DFT results

LaPdSi in P-6m2, -1.2% uniaxial strain along [1-100] by DFT-r2SCAN => unit cell dimension a 4.208 Å, cell length c 4.360 Å, crystal density 6.729 g/cc, average nearest-neighbor distance 2.701 Å, smallest first-neighbour distance of lanthanum 3.244 Å, maximum first-shell La–neighbour separation r_max 3.287 Å
LaRhAs in P63/mmc by DFT-r2SCAN => lowest zone-center optical phonon frequency (negative if imaginary) 45.30 cm-1
ordered K0.5Na1.5S2O5 in Pm by DFT-PBEsol => highest Gamma-point phonon wavenumber of the calculated cell 1206 cm-1
In2B2P3Sb in R3m by TM => DOS within ~0.2 eV of EF 0.036 states/eV per atom
Al4As3Bi in P-43m, on the lattice of Ga4As3Bi by DFT-PBEsol => computed energy gap 0.3 eV
Mg2CdAu3Zn2 in Immm by r²SCAN+rVV10 => E_form -0.3 eV/atom
CaPdO3 in P6322 by r²SCAN+D3(BJ) => volume per atom 13 A^3/atom
3R-CuAlO2 by HSE06+BSE => first bright exciton energy EX 3.582 eV, BSE refractive index at 589 nm 2.471